DFT results

Calculations on Zr3SnN (space group Cmcm) with DFT (r2SCAN) yield a γ (most stable face and termination, N-rich limit) of 1.45 J/m^2 and a work function of the most stable termination of the lowest-energy surface in the N-rich limit of 3.83 eV.